DFT results

The Cl<sub>S</sub> defect (site 1 of 2) in Ag<sub>2</sub>CdSnS<sub>3</sub>Se (space group Cm, monoclinic) (8.33% Cl) was studied in HSE06, where its theoretical E<sub>gap</sub> (HOMO-LUMO) equals 0.000 eV.

La<sub>3</sub>Au<sub>2</sub>Si<sub>4</sub> (space group C2/m, monoclinic) was studied in r²SCAN, where its cell length a equals 11.43 angstrom, its cell parameter along the b axis equals 4.266 angstrom, its unit-cell edge length c equals 8.525 angstrom, its density ρ equals 7.462 g/cm³, its average nearest-neighbor distance equals 2.703 angstrom and its conventional unit cell angle β equals 98.90 °.